First-principles data

r2SCAN molecular dynamics predicts that the recoil ejection of Mo from the surface of initially clean Mo(110) surface with N at a coverage of 3.6 × 10¹⁴ cm⁻² (θ = 0° kick along the outward normal to Mo, anchored by 10 Mo-Mo and 1 Mo-N bonds, 1.08 Å below the highest atom, 0.84 nm² cell, 0 K) (remark: this method missed its lab check on differences between elements' cohesive energies; it probably has to squeeze past another atom; from the kinematics of one elastic head-on hit from behind, so not a sputtering threshold) has an E$_{min}$ for He ions to deliver the threshold recoil of 72.8 eV, an E$_{min}$ for Ne ions to deliver the threshold recoil of 19.5 eV, an E$_{min}$ for Ar ions to deliver the threshold recoil of 13.5 eV, an E$_{min}$ for Kr ions to deliver the threshold recoil of 11.2 eV, an E$_{min}$ for Xe ions to deliver the threshold recoil of 11.5 eV and a minimum incident electron energy to transfer the threshold recoil energy of 361 keV.